Within B2GP-PLYP-D3(BJ)//ωB97X-D3(BJ), gaseous CF3CHFCF3 (name: 1,1,1,2,3,3,3-heptafluoropropane) is found to have a vertical ionization energy of 13.63 eV and an adiabatic ionization energy of 12.35 eV.
Within PBE0-D3(BJ)//ωB97X-D3(BJ), gaseous ZrCpBr2 (name: dibromo(cyclopentadienyl)zirconium) (remark: not checked against measurements) is found to have a vertical ionization energy of 6.89 eV, an adiabatic ionization energy of 6.82 eV and a vertical electron affinity of 0.80 eV.
Within ωB97M-V//ωB97X-D3(BJ), gaseous WF4(OH) (name: tetrafluoro(hydroxo)tungsten) (remark: not checked against measurements) is found to have a vertical ionization energy of 9.39 eV, an adiabatic ionization energy of 8.60 eV and a vertical electron affinity of 1.36 eV.
Within PBE0-D3(BJ)//ωB97X-D3(BJ), gaseous GeHBr3 (name: tribromogermane) is found to have a vertical ionization energy of 10.35 eV.
Within PBE0-D3(BJ)//ωB97X-D3(BJ), gaseous BF3(OH2) (name: aquatrifluoroboron) (remark: not checked against measurements) is found to have a vertical ionization energy of 13.61 eV, an adiabatic ionization energy (the cation is in loosely held pieces) of 12.00 eV and an adiabatic electron affinity (the anion is in loosely held pieces) of 0.11 eV.
Within ωB97M-V//ωB97X-D3(BJ), gaseous Hf(MeCp)Me (name: methyl(methylcyclopentadienyl)hafnium) (remark: not checked against measurements; spin-contaminated) is found to have a vertical ionization energy of 6.33 eV, an adiabatic ionization energy of 5.96 eV, a vertical electron affinity of 0.30 eV, an adiabatic electron affinity of 0.35 eV and an anion vertical detachment energy of 0.36 eV.
gaseous ZrCl2Br (name: bromodichlorozirconium) was studied in ωB97M-V//ωB97X-D3(BJ), where its vertical ionization energy equals 8.03 eV.
gaseous CoCl2(PH3) (name: dichloro(phosphine)cobalt) was studied in r²SCAN-D4//ωB97X-D3(BJ) (remark: not checked against measurements), where its vertical ionization energy equals 8.76 eV, its vertical electron affinity equals 1.99 eV, its adiabatic electron affinity equals 2.29 eV and its anion vertical detachment energy equals 2.55 eV.
gaseous GaHBr (name: bromohydridogallium) was studied in r²SCAN-D4//ωB97X-D3(BJ) (remark: not checked against measurements), where its vertical ionization energy equals 8.58 eV, its adiabatic ionization energy equals 7.53 eV, its vertical electron affinity equals 1.39 eV, its adiabatic electron affinity equals 1.93 eV and its anion vertical detachment energy equals 2.33 eV.
Within CCSD(T)//ωB97X-D3(BJ), gaseous IF7 (name: iodine heptafluoride) (remark: not checked against measurements; a large triples correction) is found to have a vertical ionization energy of 14.39 eV.
gaseous Bi(NMe2)3 (name: tris(dimethylamido)bismuth) was studied in r²SCAN-D4//ωB97X-D3(BJ) (remark: not checked against measurements), where its vertical ionization energy equals 6.76 eV, its adiabatic ionization energy equals 6.58 eV, its adiabatic electron affinity equals 0.33 eV and its anion vertical detachment energy equals 1.53 eV.
Within B2GP-PLYP-D3(BJ)//ωB97X-D3(BJ), gaseous Mg(SiH3)2 (name: bis(silyl)magnesium) (remark: not checked against measurements) is found to have a vertical ionization energy of 8.38 eV, an adiabatic ionization energy of 7.84 eV, a vertical electron affinity of 0.02 eV, an adiabatic electron affinity of 0.72 eV and an anion vertical detachment energy of 1.34 eV.
Within B2GP-PLYP-D3(BJ)//ωB97X-D3(BJ), gaseous In(allyl) (name: (allyl)indium) (remark: not checked against measurements; a structure keeps a stray imaginary mode) is found to have a vertical ionization energy of 7.47 eV, an adiabatic ionization energy of 6.86 eV, a vertical electron affinity of 0.08 eV and an adiabatic electron affinity of 0.18 eV.
Within r²SCAN-D4//ωB97X-D3(BJ), gaseous HfCl3(acac) (name: (acetylacetonato)trichlorohafnium) (remark: not checked against measurements) is found to have a vertical ionization energy of 9.26 eV, an adiabatic ionization energy of 9.06 eV, a vertical electron affinity of 1.29 eV, an adiabatic electron affinity of 1.81 eV and an anion vertical detachment energy of 2.21 eV.
Within B2GP-PLYP-D3(BJ)//ωB97X-D3(BJ), gaseous SiF3(O2CH) (name: trifluoro(formato)silane) (remark: not checked against measurements) is found to have a vertical ionization energy of 12.08 eV, an adiabatic ionization energy of 11.36 eV, an adiabatic electron affinity of 0.36 eV and an anion vertical detachment energy of 2.59 eV.
gaseous BH(NEtMe) (name: (ethylmethylamido)hydridoboron) was studied in ωB97M-V//ωB97X-D3(BJ) (remark: not checked against measurements), where its vertical ionization energy equals 7.33 eV and its adiabatic ionization energy equals 6.08 eV.